| Crystal | Space group | Case | Theory | Remark | Isotropic component of the tin-119 hyperfine tensor [MHz] | Anisotropic ¹¹⁹Sn hyperfine coupling constant b (A∥ = a + 2b) [MHz] |
|---|---|---|---|---|---|---|
| rutile SnO<sub>2</sub> | P4<sub>2</sub>/mnm, #136 | N-N pair (N<sub>O</sub>–N<sub>O</sub>), charge +2, spin 1, about C1 symmetry, nucleus: Sn with 5 O at 2.00 to 2.06 Å and 1 N at 2.26 Å, 3.17 Å from the atom with the most spin | r²SCAN on HSE06 geometries | the isotropic part lacks core polarization | -342 | -17.4 |
| alpha-quartz SiO2 | P3221 | Hf on Si's site next to Sn on Si's site, charge -1, spin 1/2, about C1 symmetry, nucleus: Sn with 4 O at 1.99 to 2.06 Å, part of the defect and with the most spin | PBEsol on HSE06 geometries | a lower, rearranged state exists; the isotropic part lacks core polarization | -13548 | -183 |
| m-HfO<sub>2</sub> | - | Nb-Sn pair (Nb<sub>Hf</sub>–Sn<sub>Hf</sub>), charge -2, spin 1/2, about C1 symmetry, nucleus: Sn with 3 O at 2.15 to 2.25 Å, part of the defect, 3.22 Å from the atom with the most spin | DFT-HSE06 | the isotropic part lacks core polarization | 200 | -1.70 |